Simulation summary

Within DFT-PBE, SnGeSi4N8 (space group Pm) (+0.5% biaxial strain in the (001) plane) is found to have a strain-induced change in total energy of 0.599 meV per atom and an average in-plane stress (tensile positive) of 1.697 GPa.
PtSr4O6 (space group R-3c) (+2% uniaxial strain along [1-100]) was studied in BLYP (remark: doubtful), where its effective mass of electrons equals 2.20 m_0.
GaP (space group R-3m) (-0.75% biaxial strain in the (0001) plane) was studied in DFT-PBE, where its strain-induced change in total energy equals 1.245 meV per atom and its average in-plane stress (tensile positive) equals -1.292 GPa.
AgAlO3 (space group Pm-3m) was studied in LAK, where its electronic DOS in a window of about ±0.2 eV centered on the Fermi energy equals 0.236 states/eV per atom.
Within SevenNet-0 (machine-learned potential), NbP (space group I41md) (-1.5% biaxial strain in the (110) plane) is found to have a lowest ω_opt(Γ) (< 0 if imaginary) of 130.6 cm-1.
MgZn2O3 (space group Pmm2) was studied in DFT-PBE, where its formation enthalpy equals -1.8 eV atom⁻¹.
Within DFT-PBEsol, ScB2N3 (space group P3m1) is found to have a formation enthalpy of -0.8 eV atom⁻¹.
Within DFT (LDA), FeAuTe2 (space group P-6m2) (at 2 GPa) is found to have a total magnetic moment per atom of 0.7 Bohr magnetons per atom.